DFT results

| crystal | symmetry | system | expt. | theory | remark | result |
|---|---|---|---|---|---|---|
| FePtCo$_{6}$ intermetallic | P4/mmm | - | - | PBEsol | - | average DOS within approximately ±0.2 eV of the Fermi level 1.159 states/eV per atom; electron spin polarization in an energy window around E$_{F}$ -63.26 %; max. atomic spin moment m$_{s}$ 2.544 Bohr magnetons |
| PtPd2 | I4/mmm | +2% uniaxial strain along [100] | - | LAK | - | average DOS within approximately ±0.2 eV of the Fermi level 1.875 states/eV per atom |
| WAsI | P$\bar{6}$m2 | in the WPI lattice | - | PBE | - | average DOS within approximately ±0.2 eV of the Fermi level 0.710 states/eV per atom |
| rock-salt ZrC | Fm-3m | - | - | r²SCAN | - | average DOS within approximately ±0.2 eV of the Fermi level 0.133 states/eV per atom |
| TiMoCr$_{2}$ intermetallic | Fm$\bar{3}$m | - | - | revPBE | - | average DOS within approximately ±0.2 eV of the Fermi level 1.039 states/eV per atom; average electron speed at the Fermi level 4.081 10⁵ m/s |
| CoPdGeSi | P4mm | - | - | rev-vdW-DF2 | - | average DOS within approximately ±0.2 eV of the Fermi level 0.585 states/eV per atom; average electron speed at the Fermi level 3.243 10⁵ m/s |
| SrNbO$_{2}$S | P4/mmm | - | - | LAK | - | average DOS within approximately ±0.2 eV of the Fermi level 0.303 states/eV per atom |
| GaAlNSb | P3m1 | - | - | r²SCAN | - | average DOS within approximately ±0.2 eV of the Fermi level 0.257 states/eV per atom |
| copper indium oxide | P3m1 | - | - | PW91 | - | average DOS within approximately ±0.2 eV of the Fermi level 0.405 states/eV per atom; average electron speed at the Fermi level 1.941 10⁵ m/s |
| CoPt$_{2}$Ni$_{3}$ intermetallic | Cm | (100) in-plane biaxial strain of +2.4%, no out-of-plane cell relaxation | - | PBEsol | - | average DOS within approximately ±0.2 eV of the Fermi level 1.359 states/eV per atom; electron spin polarization in an energy window around E$_{F}$ -70.20 %; max. atomic spin moment m$_{s}$ 1.913 Bohr magnetons; strain energy 21.85 meV/atom; mean in-plane stress σ$_{∥}$ (positive = tensile) 11.30 GPa |
| ScVMo2 | P2/m | - | - | r²SCAN | - | average DOS within approximately ±0.2 eV of the Fermi level 0.920 states/eV per atom; average electron speed at the Fermi level 3.997 10⁵ m/s |
| hafnium zirconium nitride HfZrN$_{2}$ | P$\bar{6}$m2 | biaxial ε$_{∥}$ = +0.75%, (10$\bar{1}$0) plane | - | r²SCAN | - | average DOS within approximately ±0.2 eV of the Fermi level 0.256 states/eV per atom |
| niobium sulfide Nb$_{2}$S$_{5}$ | I4/mmm | - | - | RPBE | - | average DOS within approximately ±0.2 eV of the Fermi level 0.431 states/eV per atom |
| Pd | Fm-3m | +0.5% uniaxial strain along [111] | - | LDA | - | average DOS within approximately ±0.2 eV of the Fermi level 2.148 states/eV per atom; average electron speed at the Fermi level 2.972 10⁵ m/s |
| molybdenum rhenium sulfide MoReS$_{4}$ | P$\bar{6}$m2 | - | - | LDA | - | average DOS within approximately ±0.2 eV of the Fermi level 0.622 states/eV per atom |
| Ag$_{4}$AsH | R$\bar{3}$m | in the Ag$_{4}$AsF lattice | - | MS2 | - | average DOS within approximately ±0.2 eV of the Fermi level 0.360 states/eV per atom |
| mercuric selenide | Cmcm | - | - | r2SCAN+rVV10 | - | average DOS within approximately ±0.2 eV of the Fermi level 0.432 states/eV per atom; average electron speed at the Fermi level 5.746 10⁵ m/s |
| ZrSi$_{3}$C$_{2}$Ge$_{2}$ | Cmm2 | external pressure of 5 GPa | - | r2SCAN+rVV10 | - | average DOS within approximately ±0.2 eV of the Fermi level 0.208 states/eV per atom |
| Cu3Au5 | I4/mmm | - | - | PBE | - | average DOS within approximately ±0.2 eV of the Fermi level 0.285 states/eV per atom |
| vanadium mononitride | P6$_{3}$/mmc | biaxial ε$_{∥}$ = -3%, (0001) plane | - | rSCAN | - | average DOS within approximately ±0.2 eV of the Fermi level 0.329 states/eV per atom; average electron speed at the Fermi level 3.317 10⁵ m/s |
| Th2Ag | I4/mcm | - | - | r2SCAN+SOC | doubtful | average DOS within approximately ±0.2 eV of the Fermi level 1.173 states/eV per atom |
| MnPt$_{3}$ intermetallic | Pm$\bar{3}$m | in the MnCo$_{3}$ lattice | unstrained MnPt3 (phase not stated): ordered moment 3.6 μB (for Mn, 77 K, atomically ordered) | LDA | - | average DOS within approximately ±0.2 eV of the Fermi level 1.044 states/eV per atom; max. atomic spin moment m$_{s}$ 0.000 Bohr magnetons |
| TiWPS | P-6m2 | - | - | LDA | - | average DOS within approximately ±0.2 eV of the Fermi level 0.735 states/eV per atom |
| Ir2NiSi6 | Immm | - | - | r²SCAN | - | average DOS within approximately ±0.2 eV of the Fermi level 0.239 states/eV per atom |